Calculated properties

- NbIrCo [P6_3/mmc], at p = 4 GPa: r2SCAN volume per atom 14 Å³ per atom
- HfTaMo2 [Fm-3m]: SCAN volume per atom 17 Å³ per atom